- cubic diamond (carbon), Si-B pair (Si_C–B_C), charge +1, C3v symmetry, atom: the defect's B, with 3 C and 1 Si as neighbours: r2SCAN meta-GGA single-atom (Einstein) wavenumber (stiffest axis, with all other atoms held) 1029 cm-1, single-atom (Einstein) wavenumber (middle axis, with all other atoms held) 1023 cm-1, single-atom (Einstein) wavenumber (softest axis, with all other atoms held) 822 cm-1